First-principles data

Within r2SCAN+rVV10, GeTe [Pnma] is found to have a DOS effective mass of electrons mde of 0.79 m₀, an electron effective mass in the lightest direction of 0.09 m₀, a largest principal value of the conduction-band effective mass tensor of 1.58 m₀, a vertical energy gap from the conduction band edge to the next band up of 1.91 eV, a hole DOS mass of 0.49 m₀ and a minimum eigenvalue of the hole effective-mass tensor of 0.16 m₀. Experimentally, GeTe (R3m) has a hole mass of 0.3 m_e (2e+20 carriers per cm³, density-of-states). MgO2 (magnesium peroxide) [P63/mmc, no. 194] was studied in HSE06, where its formation energy equals -1.64 eV atom⁻¹. In the lab, MgO2 (Pa-3) shows a formation enthalpy of -148.9 kcal/mol, or -2.152 eV/atom (298 K). Within HSE06, SiI2 (silicon diiodide) [Pnma, no. 62] is found to have a calculated direct band gap of 1.82 eV. Within r2SCAN, 1T-zirconium disulfide [P-3m1, no. 164] is found to have a net magnetization of 0.00 μ_B/atom. ZrGeO4 (zirconium germanate) [I41/amd, no. 141] was studied in r2SCAN, from the elastic constants, where its compressional wave speed in the polycrystal equals 7.87 km/s, its polycrystalline transverse sound velocity equals 4.08 km/s and its ΘD (elastic) equals 590 K. Within r2SCAN+rVV10, LiAlI4 (lithium tetraiodoaluminate) [Pc, no. 7] (remark: without LO-TO splitting) is found to have an ω_max(Γ) of 346 cm-1. Within r2SCAN, C14 Laves phase Au2K [P63/mmc, no. 194] is found to have a net magnetization of 0.00 μ_B/atom. BaTl2Br4 [Pmmn, no. 59] was studied in r2SCAN+rVV10, where its formation energy equals -1.59 eV atom⁻¹.